Computed values

DFT (LDA) gives NbWMo (Cmme) (at a pressure of 16 GPa) (remark: doubtful: it includes the strain energy of another functional's geometry) an enthalpy with the C2/m phase taken as zero of 10.67 meV per atom.